Computed values

monoclinic hafnium dioxide, complex formed by a substitutional titanium impurity at the hafnium site and a nitrogen interstitial defect, q = 0, S = 1/2, approximately C1 symmetry by r2SCAN on HSE06 geometries (remark: this charge is never the stable one) => total spin population on the Hf atoms 0.03 electrons, total spin population on the N atoms 0.54 electrons, total spin population on the O atoms 0.47 electrons, total spin population on the Ti atoms -0.04 electrons
hafnium orthosilicate (HfSiO4) (No. 141), substitutional titanium impurity at the hafnium site, q = +1, S = 1/2, approximately C1 symmetry by DD-PBE0 on HSE06 geometries => total spin population on the Hf atoms -0.01 electrons, total spin population on the O atoms 1.03 electrons, total spin population on the Si atoms -0.01 electrons, total spin population on the Ti atoms -0.01 electrons
HfZrO4 (Pc), W on Hf's site next to Y on Zr's site, polar orthorhombic phase, Hf and Zr in alternate (001) planes, charge -1, spin 1, about C1 symmetry by PBEsol on HSE06 geometries => total spin population on the Hf atoms 0.05 electrons, total spin population on the O atoms 0.48 electrons, total spin population on the W atoms 1.37 electrons, total spin population on the Y atoms 0.01 electrons, total spin population on the Zr atoms 0.10 electrons